Crystal  Symmetry  Case  Theory  Remark  Fermi surface area summed over both spins [Å⁻²]  Mean Fermi velocity [×10⁵ m/s]  Density of states at the Fermi level [states/(eV atom)]
AuAl  P21/m  -  TASK  not checked against measurements  22.3  12.7  0.198
HfOsSi  P-62m  -  PBEsol  not checked against measurements; the lattice has imaginary phonons at 295 K in one or more functionals  21.3  5.43  0.417
L10 CuAu  P4/mmm  -  LAK  not checked against measurements; the lattice has imaginary phonons at 295 K in one or more functionals  38.9  13.0  0.272
antifluorite diiridium phosphide  -  -  r2SCAN with spin–orbit coupling  not checked against measurements; the lattice has imaginary phonons at 295 K in one or more functionals  32.5  10.5  0.294
L21 AgAuZn2  -  -  PBEsol  not checked against measurements  36.5  14.4  0.239
Rh2Si  Pnma  -  RPBE  not checked against measurements  21.8  2.56  0.891
TiNi2Cu  Pmmn  with b the longer of the a and b axes  HSE06  not checked against measurements  25.6  5.84  0.346
YCo2Si2  I4/mmm  -  HSE06  not checked against measurements  19.0  7.82  0.224
C15 Al2Ca  Fd-3m  -  TASK  not checked against measurements  24.9  9.29  0.362
YIr2Si2  I4/mmm  -  HSE06  not checked against measurements  17.0  8.34  0.232
β-lithium aluminide  Fd-3m  -  PBEsol  not checked against measurements  9.92  5.94  0.215
LuOs2Si2  I4/mmm  -  HSE06  not checked against measurements  23.8  5.91  0.466
CaF2-type cobalt disilicide  -  -  RPBE  not checked against measurements  32.2  7.55  0.357
rock-salt lutetium monosulfide  -  -  RPBE  not checked against measurements  31.5  9.63  0.454
LiAg2Al  Fm-3m  -  r2SCAN with spin–orbit coupling  not checked against measurements  34.7  13.0  0.260
CaCu5-type LaCu5  P6/mmm  -  r2SCAN with spin–orbit coupling  not checked against measurements  29.5  5.34  0.624
ScRu2  P63/mmc  -  TASK  not checked against measurements  30.0  3.73  0.945
Cu2As  P4/nmm  -  r2SCAN  not checked against measurements  29.5  8.44  0.318
MgIn3  Pm-3m  -  r2SCAN with spin–orbit coupling  not checked against measurements  31.2  15.1  0.323
B19 AuCd  Pmma  -  RPBE  not checked against measurements  31.6  14.2  0.284
LiRhAl2  Fm-3m  -  HSE06  not checked against measurements  36.7  10.6  0.302
ScOs2  P63/mmc  -  r2SCAN  not checked against measurements  28.4  3.71  0.882
LuNiC2  Amm2  -  HSE06  not checked against measurements; the lattice has imaginary phonons at 295 K in one or more functionals  14.1  6.68  0.152
LaPd  Cmcm  -  r2SCAN with spin–orbit coupling  not checked against measurements  24.7  5.77  0.703